[r2SCAN meta-GGA] Ga4Ru3 (No. 2), under -0.5% of biaxial strain in the (100) plane: density of electronic states g(E) within roughly 0.4 eV on either side of the Fermi level = 0.670 states/eV per atom
[PBE+D3+SOC] stannous oxide, Sb_Sn center in a sheet, 25% Sb: density of electronic states g(E) within roughly 0.4 eV on either side of the Fermi level = 0.511 states/eV per atom
[LAK] Si3CSn2 (No. 156), C_Si^{×} center (next to 1 C), 24-atom cell: density of electronic states g(E) within roughly 0.4 eV on either side of the Fermi level = 0.107 states/eV per atom
[GFN1-xTB (tight binding)] ordered PtS0.4Se1.6 (No. 164), Sb_Se center (site 2 of 4), 12.5% Sb: density of electronic states g(E) within roughly 0.4 eV on either side of the Fermi level = 0.364 states/eV per atom
[DFT (PBEsol)] MoSi4C5 (No. 160), N_C center (site 1 of 5), 6.67% N (remark: doubtful: the average over energy may be far from the value at the Fermi level itself, and can even change the other way): density of electronic states g(E) within roughly 0.4 eV on either side of the Fermi level = 0.204 states/eV per atom
[r2SCAN meta-GGA] ordered Hf0.125Ti0.875Si (No. 6), V_Si^{×} center (site 8 of 8), 32-atom cell: density of electronic states g(E) within roughly 0.4 eV on either side of the Fermi level = 0.492 states/eV per atom
[revPBE] Hf3ZnN (Cmcm): density of electronic states g(E) within roughly 0.4 eV on either side of the Fermi level = 0.586 states/eV per atom
[DFT (PBE)] Ag4AuBi (C2): density of electronic states g(E) within roughly 0.4 eV on either side of the Fermi level = 0.316 states/eV per atom, mixing enthalpy with respect to R32 Au5Bi and R32 Ag5Bi = -22.42 meV atom⁻¹
[r2SCAN meta-GGA] Sn2CuAg5 (No. 6): density of electronic states g(E) within roughly 0.4 eV on either side of the Fermi level = 0.246 states/eV per atom
[DFT-LDA] WTaS3Se (No. 156), P_S center (site 1 of 3), 8.33% P: density of electronic states g(E) within roughly 0.4 eV on either side of the Fermi level = 0.360 states/eV per atom
[DFT (PBE)] Ni8PtMn3 (No. 123): density of electronic states g(E) within roughly 0.4 eV on either side of the Fermi level = 1.002 states/eV per atom, spin polarization near the Fermi level = 0.15 %, maximum local spin moment = 3.381 μB
[DFT (PBEsol)] β-tungsten monoboride (No. 63): density of electronic states g(E) within roughly 0.4 eV on either side of the Fermi level = 0.379 states/eV per atom
[DFT-LDA] Nb2MoReS8 (Pmm2) (remark: doubtful): density of electronic states g(E) within roughly 0.4 eV on either side of the Fermi level = 0.243 states/eV per atom
[DFT (PBEsol)] BiCo (No. 194), V_Co^{×} center, 32-atom cell: density of electronic states g(E) within roughly 0.4 eV on either side of the Fermi level = 0.970 states/eV per atom
[DFT (PBEsol)] Nb2CSn MAX phase (No. 194), N_C center, 25% N: density of electronic states g(E) within roughly 0.4 eV on either side of the Fermi level = 0.514 states/eV per atom
[DFT-LDA] titanium monohydride (No. 225): density of electronic states g(E) within roughly 0.4 eV on either side of the Fermi level = 0.894 states/eV per atom